Formula & Space group & Method & Remark & Mixing energy relative to Ca$_3$V$_2$O$_8$ and Sr$_3$V$_2$O$_8$ in the C2/m structure [meV atom⁻¹] \\
\hline
Sr$_2$CaV$_2$O$_8$ & Cm & PBEsol+U & doubtful: it includes the strain energy of another functional's geometry & 5.038 \\